rhombohedral zinc iridium fluoride (ZnIrF6) (R-3)
functional: PBEsol
atomic volume: 12.6 A^3/atom

triclinic C13H6Te12 (P-1)
functional: PBEsol+D3(BJ)
density of states within about 0.4 eV of the Fermi energy: 0.116 states/eV per atom

rhombohedral intermetallic Ba2PtCu (R3m)
functional: PBEsol
incompressibility: 20 GPa

Ag10Te4SeS (C2), at 1.5 GPa
functional: r2SCAN
density of states within about 0.4 eV of the Fermi energy: 0.361 states/eV per atom